Simulation summary

optB86b-vdW gives the (101) face of YB₂C₂ (I4/mcm) (slab thickness = 8.5 Å) a N(E) within ~0.2 eV of EF of 0.185 states/eV per atom.
DFT-r2SCAN gives a (110)-oriented film of GaAu₂Zr (about 9 Å thick, with copper in place of the outermost gold) a N(E) within ~0.2 eV of EF of 0.573 states/eV per atom.
DFT-PBEsol predicts that the (112̄0) face of Ni₃Ti₂Si₄ (P3̄m1) (slab thickness = 3.8 Å) has a N(E) within ~0.2 eV of EF of 0.818 states/eV per atom.
HISS predicts that Hf₃ZrC₂Sn₂ (P3m1) has a N(E) within ~0.2 eV of EF of 0.306 states/eV per atom.